First-principles data

crystal & symmetry & system & theory & remark & result \\
\hline
shorted SrIrO3(001)/PbZr0.5Ti0.5O3(001)/SrIrO3(001) MFM stack (tetragonal P4mm ferroelectric, SrO electrode termination) & - & 17 cation planes thick, ending in (Zr,Ti)O2, ordered alloy, cubic perovskite SrIrO3 strained to fit the film, abrupt single-domain model, planes counted from the interface that the polarization points away from & r²SCAN+rVV10 & not checked against measurements & polar cation–anion offset (out of plane, cation plane no. 13) 0.28 Å; polar cation–anion offset (out of plane, cation plane no. 14) 0.37 Å; polar cation–anion offset (out of plane, cation plane no. 15) 0.28 Å; polar cation–anion offset (out of plane, cation plane no. 16) 0.36 Å; polar cation–anion offset (out of plane, cation plane no. 17) 0.25 Å \\
Si-H bond cleavage in Si(GeH3)2F-H (SiGe cluster model) by aqueous HF2⁻ & - & 3 further explicit waters, etchant at 1 mol/L, an alternative to the lowest path found, associative path & LC-ωPBE-D3(BJ)/SMD//B3LYP-D4 & this method missed its lab check; rough, as a constrained structure stands in for a saddle & Δ‡G at 25 °C (greatest increase from the reactants or any preceding local minimum) 68.4 kJ/mol \\
KZrS2 & R-3m & r2SCAN structure & r²SCAN + Boltzmann transport with a constant mean free path & this method missed its lab check; the lattice has imaginary phonons at 295 K in one or more functionals; so anisotropic that a polycrystal's value can lie far from the mean & ordinary RH (B ∥ a, B → 0, 295 K) -3.13 ×10⁻¹⁰ m³/C; normal Hall coefficient at 295 K in a weak magnetic field parallel to c (negative for n-type conduction) -4.31 ×10⁻¹⁰ m³/C; ordinary RH at 295 K (low-field limit, directional average, negative if electron-like) -3.53 ×10⁻¹⁰ m³/C \\
methylated amorphous SiO2 as a model for SiOCH, with 2.8 Si–CH3 nm⁻² and 1.4 OH nm⁻² & - & H2 adsorbed on a full inhibitor layer of (diethylamino)trimethylsilane (bound by SiMe3(NEt2) + H* → SiC3H9* + C4H11N; 0.7 per nm²), 1.45 nm² cell & ωB97M-V//r²SCAN+rVV10 & r2SCAN+rVV10 missed its lab check on layers' densities and losses; one patch of a glass that a learned potential made; the slab may have a lower form & ΔE_ads for the molecularly adsorbed state (negative = stable) -0.09 eV \\
wurtzite Al0.83Sc0.17N with compensating vacancies on 2.08% of the cation sites and compensating vacancies on 2.08% of the N sites & - & stress-free, one quasi-random Al39Sc8N47 cell, single domain & DFT-LDA & - & piezoelectric stress coefficient e33 2.28 C/m²; piezoelectric stress coefficient e31 -0.67 C/m²; piezoelectric stress coefficient e15 -0.30 C/m²; thin-film piezoelectric stress constant e31,f (clamped) -1.85 C/m² \\
gaseous CH2FCF3 & - & name: 1,1,1,2-tetrafluoroethane & CCSD(T)//ωB97X-D3(BJ) & - & IP_vert 13.70 eV; first adiabatic ionization energy 12.17 eV \\
interstitial Cu at the Σ7 (321)[-111] symmetric tilt grain boundary in diamond-cubic Si & - & charge 0, one solute atom per 1.66 nm² & GGA-PBEsol & not checked against measurements & segregation energy from interstitial solution in bulk silicon to the energetically most favourable site (negative if bound) -0.41 eV \\
Pt5GaP & P4/mmm & r2SCAN structure & LAK + Boltzmann transport with a constant mean free path & the same calculation in r2SCAN missed its lab check; the lattice has imaginary phonons at 295 K in one or more functionals & apparent charge-carrier density from the modulus of the mean Hall constant at 295 K 1.10 ×10²² cm⁻³; μH(295 K) per nm of mean free path 1.54 cm2/V·s \\
InGaZnO4 & P2/m & Se(O), with its cations ordered, in its lowest form at each charge & r²SCAN & not checked against measurements & P_min (q = 0), lowest principal value of the elastic dipole tensor Pij (P > 0 for expansion) 15.5 eV; intermediate principal elastic dipole component, charge 0 (sign convention: positive = expansive) 16.3 eV; largest principal value of the elastic dipole tensor in charge state 0 (positive for lattice expansion) 24.5 eV \\
fluorinated α-Al2O3(0001) with 15.3 F/nm² & - & reaction Al* + 3 F* + 3 SiBr4(g) → Al vacancy + AlBr3(g) + 3 SiFBr3(g) at a top Al atom (originally bonded to 3 O and 3 F), 1.37 nm² cell & HSE06-D3(BJ)//r²SCAN+rVV10 & r2SCAN+rVV10 missed its lab check on which materials etch & overall reaction energy, normalized per atom removed 3.78 eV \\
gaseous Ru(CO)(NH3)⁺ & - & quartet, cation of: ammine(carbonyl)ruthenium & B2GP-PLYP-D3(BJ)//ωB97X-D3(BJ) & a ground state's spin is unsure & electronic spin-state splitting E_doublet − E_quartet 0.22 eV \\
SiO2 layer on the (110) surface of silicon & - & Si atom (bonded to 1 H at 1.48 Å and 3 Si at 2.31 to 2.35 Å; 0.9 Å into the Si from the interface) in a stack & PBEsol ΔSCF on HSE06 geometries & atoms' shifts narrowly missed their lab check; one small model of the interface; the frozen core made Si's shifts 12% too large in test molecules & ΔBE(Si 2p) vs. the mean in the Si interior -0.26 eV; Si 2p BE shift due to initial-state effects, relative to the average BE inside the Si -0.58 eV; final-state screening component of the Si 2p XPS shift from the mean line in the bulk-like region of the Si 0.32 eV \\
beta-SiC & - & Fe(Si), in its lowest form at each charge & DD-r²SCAN & not checked against measurements & (0/-) charge transition level above the VBM 1.14 eV; pressure coefficient of the (0/-1) charge transition level with respect to the valence band edge 9 meV/GPa; pressure coefficient of the energy separation from the (0/-1) level up to the CBM -11 meV/GPa \\
amorphous mixed oxide of indium, gallium and zinc in the atomic proportions 1:3:2 & - & Ga atom (with a share of the trapped electrons; neighbours O at 1.85, 1.88 and 1.98 Å; nearest metal Ga at 2.40 Å; 5.26 Å from the defect) at interstitial H (charge -1; as a hydroxyl; nearest metals Zn at 2.6 Å, In at 2.6 Å, In at 2.7 Å, Ga at 3.0 Å and Ga at 3.1 Å) & LAK ΔSCF on r²SCAN geometries & not checked against measurements; a learned potential made the glass; metals trap two of the electrons, and in HSE06 such forms are almost never as stable as charge +1; without the cell's charged background, about 0.2 eV higher per unit of positive charge & EB(Ga 2p) − ⟨EB(Ga 2p, defect-free film)⟩ -0.53 eV \\
FE KNbO3 (tetragonal, P4mm, (001) orientation) between the Ir-terminated faces of two IrAl(001) electrodes shorted together & - & 17 cation planes thick, ending in NbO2, CsCl-type IrAl strained to fit the film, abrupt single-domain model, at the interface that the polarization points toward & r²SCAN+rVV10 & not checked against measurements; the electrode is strained by up to 6.1% & areal density of O(film)–Ir(electrode) contacts 12.7 per nm²; minimum O(film)–Ir(electrode) interatomic distance d_min 2.11 Å; average O–Ir contact length (O in the film, Ir in the electrode) 2.11 Å; areal density of Nb(film)–Ir(electrode) contacts 25.4 per nm²; minimum Nb(film)–Ir(electrode) interatomic distance d_min 2.81 Å; average Nb–Ir contact length (Nb in the film, Ir in the electrode) 2.81 Å \\
amorphous mixed oxide of indium, gallium and zinc in the atomic proportions 2:2:1 & - & O atom (bonded to 2 In and 1 Ga; 2.74 Å from the defect) at interstitial H (charge +1; as a hydroxyl; nearest metals Ga at 2.3 Å, Ga at 2.3 Å, Zn at 2.4 Å, Zn at 2.5 Å and In at 2.6 Å) & LAK on r²SCAN geometries & such values missed their lab check; a learned potential made the glass; includes a lasting rearrangement of the glass & ¹⁷O quadrupolar coupling constant C_Q 4.27 MHz \\
gaseous Mo(tBu)F5⁻ & - & doublet, anion of: (tert-butyl)pentafluoromolybdenum & ωB97X-D3(BJ) & - & zero-point energy correction 3.600 eV \\
0.5 ML O(3-fold hollow)/Mo(110)-(2×1) & - & F atom (in F3S; bonded to S; F-S 1.55 Å; one of 2 alike) of reacted SF6 (split into F3S (on O) and 3 × F (on Mo)), coverage 0.89 per nm² & PBEsol ΔSCF on r²SCAN+rVV10 geometries & its lab check passed, but had no case like this; other products may be lower & Fermi-referenced F 1s XPS binding energy calibrated to a single measured peak 687.22 eV \\
MoSi2 & I4/mmm & C11b structure, in biaxial tension in (110), equal strains in the plane, free along its normal & r²SCAN & - & average in-plane true stress at 0.8% biaxial strain 4.36 GPa; average in-plane true stress at 2% biaxial strain 10.2 GPa; average in-plane true stress at 4% biaxial strain 18.1 GPa; average in-plane true stress at 6% biaxial strain 24.1 GPa; average in-plane true stress at 8% biaxial strain 28.6 GPa \\
Ge_Sc defect in the topmost plane of the Sc-terminated (010) surface of ScSi & - & axes c < a < b & RPBE on rescaled rev-vdW-DF2 geometries & the same calculation in rev-vdW-DF2 missed its lab check on pure metals; run without spin, though it may be magnetic; reference state: run without spin, though it may be magnetic & segregation energy relative to the equivalent site 4.8 Å below the surface (negative if this site is favored) -1.19 eV \\
LaZn4 & Cmcm & r2SCAN structure, axes c < a < b & GGA-PBEsol & - & product of bulk resistivity and electron mean free path for current along a, with constant mean free path 18.6 ×10⁻¹⁶ Ω m²; resistivity–mean free path product for transport along b, constant-λ approximation 18.4 ×10⁻¹⁶ Ω m²; resistivity–mean free path product for transport along c, constant-λ approximation 13.2 ×10⁻¹⁶ Ω m²; ρ·λ (constant-MFP model, with ρ taken as 3/Tr σ) 16.3 ×10⁻¹⁶ Ω m² \\
the aqueous reaction NH3 + Mo(O)2(OH)(OMo(O)2(OH)) → Mo(O)2(OH)(NH2) + Mo(O)2(OH)2 & - & undissociated molecules at 1 mol/L in pure water, no explicit solvent & PBE0-D3(BJ)/SMD//B3LYP-D4 & checked against only a few measurements & free-energy change ΔG from reactants to products at 25 °C 1.1 kJ/mol \\
Mg5Ga2 & Ibam & r2SCAN structure, axes c < a < b & r²SCAN + SOC & - & product of bulk resistivity and electron mean free path for current along a, with constant mean free path 16.3 ×10⁻¹⁶ Ω m²; resistivity–mean free path product for transport along b, constant-λ approximation 14.8 ×10⁻¹⁶ Ω m²; resistivity–mean free path product for transport along c, constant-λ approximation 16.0 ×10⁻¹⁶ Ω m²; ρ·λ (constant-MFP model, with ρ taken as 3/Tr σ) 15.7 ×10⁻¹⁶ Ω m² \\
Lu2ReC2 & Pnma & r2SCAN structure, axes b < a < c & GGA-PBEsol & - & ballistic conductance per unit area across the (001) plane 0.250 ×10¹⁵ S/m²; ballistic conductance per unit area across the (100) plane 0.320 ×10¹⁵ S/m²; ballistic conductance per unit area across the (010) plane 0.301 ×10¹⁵ S/m²; ballistic conductance per unit area across the (110) plane 0.321 ×10¹⁵ S/m²; ballistic conductance per unit area across the (101) plane 0.291 ×10¹⁵ S/m²; ballistic conductance per unit area across the (011) plane 0.311 ×10¹⁵ S/m² \\
HCl adsorption on chlorinated rutile-phase TiO2(110) (2.6 Cl_t and 2.6 Cl_br per nm²) & - & coverage 0.87 per nm², intact & r²SCAN+rVV10 & - & minimum Cl-Ti distance between adsorbate Cl and surface Ti 2.61 Å; shortest Cl-H···Cl hydrogen bond length, from the adsorbate's H to the acceptor 1.81 Å; largest change in Cl–H bond distance upon adsorption 0.103 Å \\
an O vacancy with added NH near the interface of amorphous Al2O3 on amorphous InGaZn4O7 & - & 0.2 Å into the amorphous Al2O3 from interface 1 & r²SCAN & one site in one model; shallow levels aren't counted; the passivant doesn't stay bonded at the defect & stable defect charge at EF − EV = 0, with EV that of a-InGaZn4O7 1 e; q(EF = E_CBM), a-InGaZn4O7 0.00 e \\
amorphous In-Ga-Zn oxide (In:Ga:Zn = 1:4:1) & - & O atom (bonded to 3 Ga; 2.83 Å from the defect) at an O vacancy holding one H (charge -1; as H on metal; the missing O was bonded to 1 In and 2 Ga; nearest metals Ga at 1.7 Å, In at 1.8 Å, Ga at 2.3 Å, Ga at 3.2 Å and Ga at 3.3 Å) & r²SCAN & such values missed their lab check; a learned potential made the glass; metals trap two of the electrons, and in HSE06 such forms are almost never as stable as charge +1 & ¹⁷O quadrupolar coupling constant C_Q 5.07 MHz; electric field gradient asymmetry parameter 0.66 \\
gallium zinc oxide (amorphous, 1 Ga per 5 Zn) & - & Zn atom (bonded to 4 O; 3.98 Å from the defect) at an O vacancy (charge 0; the missing O was bonded to 4 Zn; nearest metals Zn at 1.5 Å, Zn at 1.6 Å, Zn at 2.3 Å, Zn at 2.4 Å and Zn at 3.6 Å) & r²SCAN & not checked against measurements; a learned potential made the glass; with the core hole its sign may differ & initial-state zinc 1s core-electron binding energy minus its mean value in the film without defects 0.23 eV; initial-state zinc 1s core-electron binding energy minus that of the same atom without the defect -0.01 eV \\
MIM capacitor stack with an amorphous HfO2 dielectric and W(110) electrodes & - & interface 1 & HSE & one small model of the interface; this method failed its lab check on electron barriers & energy separation of the Fermi level above the oxide valence band maximum 3.96 eV \\
bare Rh(111) surface & - & C atom (bonded to O and Co; one of 2 alike) of intact adsorbed dicobalt hexacarbonyl tert-butylacetylene, coverage 1.01 per nm² & r²SCAN on r²SCAN+rVV10 geometries & at best metastable, as a reacted form is lower & Q_Bader of C (ground state) 1.03 e; Bader atomic charge q(C) in the core-hole final state, hole charge counted 0.38 e; gain in QTAIM electron population of the adsorbate due to the core hole (exaggerates the charge transfer) 0.95 \\
amorphous mixed oxide of indium, gallium and zinc in the atomic proportions 2:1:1 & - & In atom (bonded to 6 O; 3.96 Å from the defect) at an O vacancy holding one H (charge -1; as H on metal; the missing O was bonded to 2 In and 1 Ga; nearest metals In at 1.9 Å, Ga at 2.1 Å, In at 2.3 Å, Zn at 2.7 Å and Zn at 3.2 Å) & LAK on r²SCAN geometries & such values missed their lab check, which had only other elements; a learned potential made the glass; it may ionize in a larger cell; metals trap two of the electrons, and in HSE06 such forms are almost never as stable as charge +1 & ¹¹⁵In nuclear quadrupole coupling constant (C_Q) -190 MHz \\
Ta(CH3)2Cl adsorbed on Al-terminated Al3Ta(110) & - & - & rev-vdW-DF2 & - & adsorbate net charge from Bader charge analysis -1.47 e; Δφ on adsorption at 1.4 nm² per adsorbate -0.12 eV; maximum harmonic vibrational wavenumber of the adsorbate 2985 1/cm \\